* HfCp2Cl2 adsorbed on Si0.5Ge0.5(100)-(2×1), with one H on each dimer atom, coverage 0.82 per nm², intact: r2SCAN+rVV10 (remark: one random arrangement of the alloy) minimum nonbonded Hf(ads)···H(surf) distance 3.27 Å, maximum change in Hf–C bond length upon adsorption 0.028 Å, maximum change in Hf–Cl bond length upon adsorption 0.015 Å, largest Δr(C–C) upon adsorption 0.013 Å
* Hf(MeCp)2Me(OMe) adsorbed on α-cristobalite SiO2(101) with 2.4 OSiMe3 and 2.4 OH per nm², molecular adsorption, coverage 0.61 nm⁻²: r2SCAN+rVV10 (remark: one of several forms of this termination) minimum nonbonded Hf(ads)···H(surf) distance 3.16 Å, maximum change in Hf–C bond length upon adsorption -0.044 Å, largest Δr(C–C) upon adsorption 0.013 Å